Simulation summary

According to LAK on r²SCAN geometries, an In atom (bonded to 6 O; 3.40 Å from the defect) at an O vacancy holding one H (charge +1; as H on metal; the missing O was bonded to 2 Ga and 1 Zn; nearest metals Ga at 1.8 Å, Ga at 2.0 Å, Zn at 2.7 Å, Zn at 2.9 Å and Zn at 3.2 Å) in amorphous InGaZnO4 (cooled at 3 K/ps) (remark: such values missed their lab check, which had only other elements; a learned potential made the glass) has a quadrupole coupling constant C_Q of ¹¹⁵In of -135 MHz.